Calculated properties

According to DFT (r2SCAN), Mg2PBr (space group P-6m2) has a mean atomic volume of 24 Å3/atom.
At the DFT (PBEsol) level, monoclinic TaNb<sub>3</sub>N<sub>4</sub> (space group C2) shows a cell length a of 4.077 angstrom, a lattice constant b of 10.22 angstrom, a lattice parameter c of 4.077 angstrom, a crystal density of 10.08 g/cm³, a mean nearest-neighbour distance of 2.202 angstrom and a lattice parameter β (conventional cell) of 90.00 deg.